DFT results

PtNi2Co3 (C2/m, No. 12)
functional: DFT-r2SCAN
net spin moment: 1.24 μB/atom

Cu4LaBa3OSe4F3 (P-1, No. 2)
functional: DFT-r2SCAN
net spin moment: 0.00 μB/atom

Sr4Cs2Te5 (P-3m1, No. 164)
functional: r2SCAN+rVV10
net spin moment: 0.00 μB/atom

CaSb2O4 (P2_1/m, No. 11)
functional: DFT-r2SCAN
net spin moment: 0.00 μB/atom

Hf3Y5N8 (R-3m, No. 166)
functional: DFT-r2SCAN
net spin moment: 0.00 μB/atom

gadolinium dioxycarbonate (Pnma, No. 62)
functional: DFT-r2SCAN
net spin moment: 0.00 μB/atom

Ta3NbO20As4 (P4, No. 75)
functional: DFT-r2SCAN
net spin moment: 0.00 μB/atom

InBrF2 (I4_1/amd, No. 141)
functional: r2SCAN+rVV10
net spin moment: 0.00 μB/atom